First-principles data

Formula  Case  Method  Remark  Result
bare (001) surface of monoclinic HfO$_2$  surface O atom (bonded to 2 Hf, and to Al of the adsorbate; 0.1 Å below the adsorbate-free surface's top heavy atom) beside intact adsorbed AlMe2(OiPr), adsorbate coverage of 0.95 per nm²  PBEsol ΔSCF on r2SCAN+rVV10 geometries  its lab check passed, but had no case like this; the surface is metastable, as it has a lower form; at best metastable, as a reacted form is lower; a bond of the surface opens  O 1s core ionization energy (relative to the vacuum level of the surface with no adsorbate, calibrated using one experimental peak) 536.20 eV; O 1s relative binding energy (substrate line set to zero) 0.01 eV
wurtzite ZnO(10$\bar{1}$0) face after fluorination to 11.9 F atoms per nm²  O atom (bonded to H and C; donating an H bond to O) of intact adsorbed acetic acid, adsorbate coverage of 0.75 per nm²  HSE06 ΔSCF on r2SCAN+rVV10 geometries  its lab check passed, but had no case like this; the surface is metastable, as it has a lower form  O 1s core ionization energy (relative to the vacuum level of the surface with no adsorbate, calibrated using one experimental peak) 539.49 eV; O 1s relative binding energy (substrate line set to zero) 2.24 eV
low-cristobalite SiO$_2$ (101) facet terminated by single silanols at 4.9/nm²  surface O atom (bonded to H and Si, and to W of the adsorbate; donating an H bond to O; 0.1 Å below the adsorbate-free surface's top heavy atom) beside the adsorbed product of the step O-WCl3(OH)* + H2O → O-WCl2(OH)2* + HCl (earlier: WCl5 binds at O-H and loses Cl as HCl, then H2O replaces the grafted group's Cl with OH, releasing HCl), adsorbate coverage of 0.61 per nm²  r2SCAN ΔSCF on r2SCAN+rVV10 geometries  its lab check passed, but had no case like this; the product may have lower forms  O 1s core ionization energy (relative to the vacuum level of the surface with no adsorbate, calibrated using one experimental peak) 539.50 eV; O 1s relative binding energy (substrate line set to zero) 1.53 eV; initial-state component of the O 1s binding energy shift with respect to the substrate line 1.48 eV; final-state component of the O 1s CLS (referenced to the substrate line) 0.05 eV
pristine surface of amorphous Al$_2$O$_3$  surface O atom (bonded to 2 Al, and to Ga of the adsorbate; level with the adsorbate-free surface's top heavy atom) beside intact adsorbed GaMe3, adsorbate coverage of 0.90 per nm²  r2SCAN ΔSCF on r2SCAN+rVV10 geometries  its lab check passed, but had no case like this; one small patch, and a learned potential made the glass; partly dissociated, with a bond stretched by over 18%; at best metastable, as a reacted form is lower  O 1s core ionization energy (relative to the vacuum level of the surface with no adsorbate, calibrated using one experimental peak) 536.47 eV; O 1s relative binding energy (substrate line set to zero) -0.41 eV; initial-state component of the O 1s binding energy shift with respect to the substrate line -0.26 eV; final-state component of the O 1s CLS (referenced to the substrate line) -0.15 eV
hydroxyl-covered monoclinic ZrO$_2$($\bar{1}$11) with a bridging OH density of 4.5 × 10¹⁴ cm⁻²  surface O atom (bonded to Zr, and to Ti of the adsorbate; 0.8 Å above the adsorbate-free surface's top heavy atom) beside the adsorbed product of the step O-H* + TiCl4 → O-TiCl3* + HCl, adsorbate coverage of 0.75 per nm²  HSE06 ΔSCF on r2SCAN+rVV10 geometries  its lab check passed, but had no case like this; the product may have lower forms  O 1s core ionization energy (relative to the vacuum level of the surface with no adsorbate, calibrated using one experimental peak) 534.92 eV; O 1s relative binding energy (substrate line set to zero) 0.28 eV
bare (010)-oriented β-Ga$_2$O$_3$ surface  surface O atom (bonded to Ga, and to Hf of the adsorbate; 1.1 Å above the adsorbate-free surface's top heavy atom) beside reacted HfCl4 (split into Cl3Hf (on Ga and O) and Cl (on Ga)), adsorbate coverage of 0.73 per nm²  HSE06 ΔSCF on r2SCAN+rVV10 geometries  its lab check passed, but had no case like this; the surface is metastable, as it has a lower form; other products may be lower  O 1s core ionization energy (relative to the vacuum level of the surface with no adsorbate, calibrated using one experimental peak) 535.58 eV; O 1s relative binding energy (substrate line set to zero) -0.71 eV